tetragonal Cr$_2$La$_2$O$_3$Te$_2$ (space group No. 139)
functional: r2SCAN meta-GGA
remark: not the ground state
density of electronic states g(E) within roughly 0.2 eV on either side of the Fermi level: 0.287 states/eV per atom
electron spin polarization in an energy window around E$_F$: 100 %
largest single-site spin moment (m$_{max}$): 3.326 μB

B2 CoGa (space group No. 221), under biaxial strain of +3% in the (111) plane, other dimensions fixed
functional: LAK
density of electronic states g(E) within roughly 0.2 eV on either side of the Fermi level: 0.647 states/eV per atom
average v$_F$: 2.234 10⁵ m/s
strain energy E$_s$: 29.25 meV atom⁻¹
mean in-plane stress σ$_∥$ (positive = tensile): 11.60 GPa

hexagonal GeRh$_2$ (space group No. 189)
functional: r2SCAN meta-GGA
density of electronic states g(E) within roughly 0.2 eV on either side of the Fermi level: 0.812 states/eV per atom

In4BSb5 (space group Imm2), +1% biaxial strain in the (001) plane
functional: r2SCAN+D4+SOC
density of electronic states g(E) within roughly 0.2 eV on either side of the Fermi level: 0.040 states/eV per atom
strain energy E$_s$: 1.390 meV atom⁻¹
mean in-plane stress σ$_∥$ (positive = tensile): 0.720 GPa

trigonal HfSe$_2$Te$_2$Ti (space group No. 156)
functional: r2SCAN meta-GGA
density of electronic states g(E) within roughly 0.2 eV on either side of the Fermi level: 0.264 states/eV per atom

ZrMoSe3Te (space group P3m1), at 4 GPa
functional: HSE06 hybrid DFT
density of electronic states g(E) within roughly 0.2 eV on either side of the Fermi level: 0.305 states/eV per atom

tetragonal Cu$_3$Nb (space group No. 123)
functional: rSCAN
density of electronic states g(E) within roughly 0.2 eV on either side of the Fermi level: 0.500 states/eV per atom
average v$_F$: 5.464 10⁵ m/s

Mg2Cu3S4Te (space group R3m), -3% uniaxial strain along [0001]
functional: rVV10
density of electronic states g(E) within roughly 0.2 eV on either side of the Fermi level: 0.724 states/eV per atom

cubic Nb$_3$Sb (space group No. 223), under 2 GPa
functional: rSCAN
density of electronic states g(E) within roughly 0.2 eV on either side of the Fermi level: 0.487 states/eV per atom

RuPd2NiGe2 (space group P-4m2), +1.5% uniaxial strain along [001]
functional: r2SCAN+rVV10
density of electronic states g(E) within roughly 0.2 eV on either side of the Fermi level: 0.737 states/eV per atom
strain energy E$_s$: 1.609 meV atom⁻¹
σ (uniaxial, tension positive): 2.301 GPa

trigonal Pb$_2$SSe$_2$Te (space group No. 156)
functional: SCAN+rVV10
density of electronic states g(E) within roughly 0.2 eV on either side of the Fermi level: 0.156 states/eV per atom

BeHgGe2As4 (space group I-42m)
functional: r2SCAN+SOC
density of electronic states g(E) within roughly 0.2 eV on either side of the Fermi level: 0.041 states/eV per atom

Ga3BN2P2 (space group P3m1), on the lattice of Al3BN2P2
functional: TM
density of electronic states g(E) within roughly 0.2 eV on either side of the Fermi level: 0.054 states/eV per atom

ZrMoN (space group P4/nmm), at 12 GPa
functional: HSE06 hybrid DFT
density of electronic states g(E) within roughly 0.2 eV on either side of the Fermi level: 0.303 states/eV per atom

Ta2GaC MAX phase (space group P63/mmc), +2.4% biaxial strain in the (0001) plane
functional: MS-PBEl
density of electronic states g(E) within roughly 0.2 eV on either side of the Fermi level: 0.407 states/eV per atom
strain energy E$_s$: 15.86 meV atom⁻¹
mean in-plane stress σ$_∥$ (positive = tensile): 7.375 GPa

BaMgGaSn2 (space group I-4m2)
functional: optB88-vdW
density of electronic states g(E) within roughly 0.2 eV on either side of the Fermi level: 0.450 states/eV per atom

cubic MnPbPd$_2$ (space group No. 225), (001) plane strained biaxially by -1.2%
functional: HSE06 hybrid DFT
density of electronic states g(E) within roughly 0.2 eV on either side of the Fermi level: 0.336 states/eV per atom
electron spin polarization in an energy window around E$_F$: -3.28 %
largest single-site spin moment (m$_{max}$): 4.557 μB
strain energy E$_s$: 1.422 meV atom⁻¹
mean in-plane stress σ$_∥$ (positive = tensile): -1.120 GPa

Re3Ga (space group Fm-3m), on the lattice of Mn3Ga
functional: DFT (PBEsol)
density of electronic states g(E) within roughly 0.2 eV on either side of the Fermi level: 0.714 states/eV per atom

PtAg (space group P-6m2)
functional: DFT (PBEsol)
density of electronic states g(E) within roughly 0.2 eV on either side of the Fermi level: 0.405 states/eV per atom
average v$_F$: 8.557 10⁵ m/s
isotropic shear modulus μ (Hill approximation): 66.09 GPa
E$_{VRH}$: 178.4 GPa
c$_{11}$: 339.8 GPa
c$_{12}$: 153.4 GPa

orthorhombic OsTi$_3$ (space group No. 71)
functional: r2SCAN+rVV10
density of electronic states g(E) within roughly 0.2 eV on either side of the Fermi level: 0.995 states/eV per atom
average v$_F$: 2.770 10⁵ m/s

CInZr$_2$ MAX phase
functional: HSE06 hybrid DFT
density of electronic states g(E) within roughly 0.2 eV on either side of the Fermi level: 0.226 states/eV per atom

TiGaN2 (space group R3m)
functional: DFT (PBEsol)
density of electronic states g(E) within roughly 0.2 eV on either side of the Fermi level: 0.368 states/eV per atom

HfGe (space group Fm-3m)
functional: HSE12s
density of electronic states g(E) within roughly 0.2 eV on either side of the Fermi level: 0.196 states/eV per atom
average v$_F$: 6.539 10⁵ m/s

trigonal GaMg$_6$Pd$_2$ (space group No. 164)
functional: HISS
density of electronic states g(E) within roughly 0.2 eV on either side of the Fermi level: 0.238 states/eV per atom

rhombohedral AuLaSeTe (space group No. 166)
functional: r2SCAN+SOC
density of electronic states g(E) within roughly 0.2 eV on either side of the Fermi level: 0.022 states/eV per atom

trigonal V$_2$W (space group No. 164)
functional: SCAN
density of electronic states g(E) within roughly 0.2 eV on either side of the Fermi level: 1.214 states/eV per atom
average v$_F$: 3.395 10⁵ m/s

TiAu5 (space group Cmmm), at 5 GPa
functional: r2SCAN meta-GGA
density of electronic states g(E) within roughly 0.2 eV on either side of the Fermi level: 0.541 states/eV per atom
electron spin polarization in an energy window around E$_F$: 26.38 %
largest single-site spin moment (m$_{max}$): 0.784 μB

cubic Pd$_2$SnZr (space group No. 225)
functional: BEEF-vdW
density of electronic states g(E) within roughly 0.2 eV on either side of the Fermi level: 0.451 states/eV per atom
average v$_F$: 4.722 10⁵ m/s

orthorhombic Al$_2$Ru$_3$Ta (space group No. 65)
functional: HSEsol
density of electronic states g(E) within roughly 0.2 eV on either side of the Fermi level: 0.198 states/eV per atom

tetragonal COTa$_2$ (space group No. 123), cell parameters taken from Zr$_2$CO
functional: r2SCAN+SOC
density of electronic states g(E) within roughly 0.2 eV on either side of the Fermi level: 0.543 states/eV per atom

cubic BaNbO$_3$
functional: LDA+SOC
density of electronic states g(E) within roughly 0.2 eV on either side of the Fermi level: 0.235 states/eV per atom

tetragonal FeSiY (space group No. 129)
functional: OFR2
density of electronic states g(E) within roughly 0.2 eV on either side of the Fermi level: 0.829 states/eV per atom